a Si dangling bond (backed by two Si and one O) near the interface of SiO2 on Si(001) (model 3), 0.7 Å into the Si from interface 2, total charge 0, reaction: Si-H → H in one of that atom's back bonds by r2SCAN + transition-state theory with a kT/h prefactor (remark: one path at one site in one model; the same calculation in HSE06 missed its lab check) → log₁₀ of the forward reaction rate (s⁻¹) including zero-point energy at 125 °C -10.2, log₁₀ of the forward reaction rate (s⁻¹) including zero-point energy at 400 °C -0.5
trivalent Si center back-bonded to two Si atoms and one O atom near the interface of Si(001)/SiO2/HfO2, 0.5 Å into the Si from interface 4, the lower (001) face of Si against SiO2, total charge 0, reaction: Si-H → bare Si + H on a nearby anion by HSE06 + transition-state theory with a kT/h prefactor (remark: one path at one site in one model; this method missed its lab check) → log₁₀ of the forward reaction rate (s⁻¹) including zero-point energy at 125 °C -20.2, log₁₀ of the forward reaction rate (s⁻¹) including zero-point energy at 400 °C -6.4
O dangling bond (backed by one Si) near the interface of SiO2 on Si0.75Ge0.25(001) strained to Si, 5.3 Å into the amorphous SiO2 from interface 1, total charge 0, reaction: O-H + H′2 → O-H′ + HH′ by RPBE + transition-state theory with a kT/h prefactor (remark: one path at one site in one model; the reactants have a lower arrangement; the same calculation in HSE06 missed its lab check) → log₁₀ of the forward reaction rate (s⁻¹) including zero-point energy at 125 °C -19.2, log₁₀ of the forward reaction rate (s⁻¹) including zero-point energy at 400 °C -5.8
regular Si-N bond near the interface of nitrided SiO2 on 4H-SiC(11-20), 0.8 Å into the 4H-SiC from interface 1, total charge 0, reaction: among the atoms of Si-N + H2O, a step that breaks Si-O and O-H and forms Si-O, Si-O and N-H by r2SCAN + transition-state theory with a kT/h prefactor (remark: one path at one site in one model; a more direct path may be much lower; not checked against measurements) → log₁₀ of the forward reaction rate (s⁻¹) including zero-point energy at 125 °C -9.0, log₁₀ of the forward reaction rate (s⁻¹) including zero-point energy at 400 °C 0.2, log10 of the backward rate constant in s⁻¹, including ZPE correction, at 125 °C -1.7, log10 of the backward rate constant in s⁻¹, including ZPE correction, at 400 °C 4.5
Si4O5N2 on (001) silicon, Si dangling bond (backed by three Si, a model of the Pb1 centre) near the interface, 1.0 Å into the Si from interface 2, total charge +1, reaction: Si-H + H in a bond of the channel → bare Si + H2 by HSE06 + transition-state theory with a kT/h prefactor (remark: one path at one site in one model; the H2 is bound to the site; the reactants have a lower arrangement; this method missed its lab check) → log₁₀ of the forward reaction rate (s⁻¹) including zero-point energy at 125 °C 6.4, log₁₀ of the forward reaction rate (s⁻¹) including zero-point energy at 400 °C 9.3
an O vacancy near the interface of amorphous SiO2 on amorphous InGaZnO4 (model 2), 5.4 Å into the amorphous SiO2 from interface 1, total charge 0, reaction: Si-Si + H2O → Si-OH + H-Si by HISS + transition-state theory with a kT/h prefactor (remark: one path at one site in one model; may include a change elsewhere in the stack; not checked against measurements) → log₁₀ of the forward reaction rate (s⁻¹) including zero-point energy at 125 °C -19.4, log₁₀ of the forward reaction rate (s⁻¹) including zero-point energy at 400 °C -6.0, log10 of the backward rate constant in s⁻¹, including ZPE correction, at 125 °C -21.1, log10 of the backward rate constant in s⁻¹, including ZPE correction, at 400 °C -7.0
near-interface regular oxygen atom, a-HfO2 on a-In2O3, 2.0 Å into the amorphous HfO2 from interface 1, total charge +1, reaction: O-H → H on another O, sought towards the channel's middle by HSE06 + transition-state theory with a kT/h prefactor (remark: one path at one site in one model; an end point may not be fully relaxed; not checked against measurements) → log₁₀ of the forward reaction rate (s⁻¹) including zero-point energy at 125 °C 10.8, log₁₀ of the forward reaction rate (s⁻¹) including zero-point energy at 400 °C 11.9, log10 of the backward rate constant in s⁻¹, including ZPE correction, at 125 °C -4.0, log10 of the backward rate constant in s⁻¹, including ZPE correction, at 400 °C 3.2
N3≡Ga• dangling bond near the Si3N4/GaN polar-face interfaces, 0.6 Å into the GaN from interface 1, the Ga face, (0001), of GaN against Si3N4, total charge 0, reaction: Ga• + H2 → Ga-H + H by RPBE + transition-state theory with a kT/h prefactor (remark: one path at one site in one model; the released atom ends up bonded, not free; the H2 is bound to the site; not checked against measurements) → log₁₀ of the forward reaction rate (s⁻¹) including zero-point energy at 125 °C 5.4, log₁₀ of the forward reaction rate (s⁻¹) including zero-point energy at 400 °C 8.7, log10 of the backward rate constant in s⁻¹, including ZPE correction, at 125 °C -1.0, log10 of the backward rate constant in s⁻¹, including ZPE correction, at 400 °C 4.9
near-interface regular oxygen atom, a-Al2O3 on a-InGaZnO4, 2.0 Å into the amorphous Al2O3 from interface 2, total charge +1, reaction: O-H → H on another O, sought towards the channel's middle by HSE06 + transition-state theory with a kT/h prefactor (remark: one path at one site in one model; not checked against measurements) → log₁₀ of the forward reaction rate (s⁻¹) including zero-point energy at 125 °C 9.8, log₁₀ of the forward reaction rate (s⁻¹) including zero-point energy at 400 °C 11.3
near-interface oxygen vacancy in a-Al2O3/a-In3GaZn2O8, 1.3 Å into the amorphous In3GaZn2O8 from interface 1, total charge +2, reaction: H in the O vacancy + H on a nearby anion → the vacancy + H2 by r2SCAN + transition-state theory with a kT/h prefactor (remark: one path at one site in one model; not checked against measurements) → log₁₀ of the forward reaction rate (s⁻¹) including zero-point energy at 125 °C -0.5, log₁₀ of the forward reaction rate (s⁻¹) including zero-point energy at 400 °C 5.2, log10 of the backward rate constant in s⁻¹, including ZPE correction, at 125 °C 3.1, log10 of the backward rate constant in s⁻¹, including ZPE correction, at 400 °C 7.4
N vacancy in the near-interface region of SiO2 on polar-face GaN, 5.9 Å into the GaN from interface 2, the N face, (000-1), of GaN against SiO2, total charge +2, reaction: H in the N vacancy → the vacancy + H on a nearby anion by HSE06 + transition-state theory with a kT/h prefactor (remark: one path at one site in one model; not checked against measurements) → log₁₀ of the forward reaction rate (s⁻¹) including zero-point energy at 125 °C -15.7, log₁₀ of the forward reaction rate (s⁻¹) including zero-point energy at 400 °C -3.8, log10 of the backward rate constant in s⁻¹, including ZPE correction, at 125 °C -2.5, log10 of the backward rate constant in s⁻¹, including ZPE correction, at 400 °C 4.0
ordinary Hf–O bond in the vicinity of the interface of amorphous HfO2 on amorphous InGa3Zn2O8, 3.0 Å into the amorphous HfO2 from interface 1, total charge 0, reaction: Hf-O + H2 → Hf-H + H-O by HISS + transition-state theory with a kT/h prefactor (remark: one path at one site in one model; the reactants have a lower arrangement; not checked against measurements) → log₁₀ of the forward reaction rate (s⁻¹) including zero-point energy at 125 °C 8.4, log₁₀ of the forward reaction rate (s⁻¹) including zero-point energy at 400 °C 10.5